Calculated properties

Task: estimate the TASK result for an O vacancy near the interface between amorphous Al2O3 and monolayer WSe2, Al2O3 on top (interface 1, depth 3.2 Å into a-Al2O3, 4 aluminum neighbors) (remark: one site in one model; shallow levels aren't counted; includes a wider rearrangement of the stack; the defect moves or rebonds away from this site; a lower structure may be missing).
Answer: lowest-energy charge state throughout the monolayer WSe2 gap 2 e